Calculated properties

Q: What does r²SCAN give for CaPt2B (P6_222, no. 180)?
A: The volume is 16.3 Å³ per atom.

Task: estimate the r²SCAN result for BiHfOF5 (P2_1/m, no. 11).
Answer: volume 13.9 Å³ per atom